Simulation summary

| compound | case | theory | remark | result |
|---|---|---|---|---|
| wurtzite ZnO alloyed with Cd at 8.33% of the cation sites | (0001) film at -2% biaxial strain, one quasi-random Zn44Cd4O48 cell, uniform polarization reversal through the layered hexagonal structure | HSE06 on r²SCAN+rVV10 geometries | - | calculated band gap (at the transition state) 2.3 eV |
| Mg/Mo co-doped orthorhombic Pbcn HfO2 with 3.12% Mg and 3.12% Mo on the cation sites | stress-free, one quasi-random Hf30MgMoO64 cell | PBEsol | not checked against measurements | calculated band gap (counting any defect levels) 2.3 eV |
| polar orthorhombic (Pca21) HfO2 with Sr on 3.12% of the cation sites and W on 3.12% of the cation sites | stress-free, one quasi-random Hf30SrWO64 cell, lowest unconstrained path found for polarization reversal in 32 formula units | HSE06 on r²SCAN+rVV10 geometries | - | calculated band gap (at the transition state) 4.3 eV |
| wurtzite AlN with 4.17% Sr and 4.17% Si on the cation sublattice | stress-free, one quasi-random Al44Sr2Si2N48 cell | HSE06 on r²SCAN+rVV10 geometries | this method missed its lab check | calculated band gap (counting any defect levels) 4.7 eV |
| zinc blende ZnO with In on 12.5% of the cation sites and compensating vacancies on 6.25% of the cation sites | stress-free, one quasi-random Zn39In6O48 cell | LDA | the same calculation in HSE06 missed its lab check | calculated band gap (counting any defect levels) 0.4 eV |
| tetragonal P42/nmc HfO2 with Y substituting 6.25% of the cation sites and charge-compensating vacancies on 1.56% of the O sites | clamped to the polar phase's (001) plane at -2% biaxial strain, in its own lowest orientation, one quasi-random Hf30Y2O63 cell | LDA | not checked against measurements | calculated band gap (counting any defect levels) 4.2 eV |
| wurtzite GaN with 12.5% Li and 25% Zr on the cation sublattice | stress-free, one quasi-random Ga30Zr12Li6N48 cell | LDA | the same calculation in HSE06 missed its lab check | calculated band gap (counting any defect levels) 1.6 eV |
| polar orthorhombic (Pca21) HfO2 with Ce on 12.5% of the cation sites | (111) film at 0% biaxial strain, one quasi-random Hf28Ce4O64 cell, uniform polarization reversal with oxygen crossing the cation planes, through Pbcm | HSE06 on r²SCAN+rVV10 geometries | - | calculated band gap (at the transition state) 3.8 eV |
| polar orthorhombic (Pca21) Hf0.5Zr0.5O2 with Sr on 3.12% of the cation sites and compensating vacancies on 1.56% of the O sites | (111) film at -2% biaxial strain, one quasi-random Zr16Hf15SrO63 cell, uniform polarization reversal with the polar and spacer layers swapping roles | HSE06 on r²SCAN+rVV10 geometries | - | calculated band gap (at the transition state) 5.3 eV |
| Hf0.5Zr0.5O2 (polar orthorhombic, No. 29) doped with Y and Mo on 12.5% and 6.25% of the cation sites respectively | stress-free, one quasi-random Hf13Zr13Y4Mo2O64 cell, uniform polarization reversal with the polar and spacer layers swapping roles | HSE06 on r²SCAN+rVV10 geometries | - | calculated band gap (at the transition state) 3.2 eV |
| ZB AlN containing 12.5% magnesium and 12.5% zirconium (cation basis) | stress-free, one quasi-random Al36Mg6Zr6N48 cell | HSE06 on r²SCAN+rVV10 geometries | this method missed its lab check | calculated band gap (counting any defect levels) 3.2 eV |
| wurtzite Zn0.67Mg0.33O alloyed with Be at 4.17% of the cation sites | stress-free, one quasi-random Zn30Mg16Be2O48 cell | HSE06 on r²SCAN+rVV10 geometries | this method missed its lab check | calculated band gap (counting any defect levels) 3.4 eV |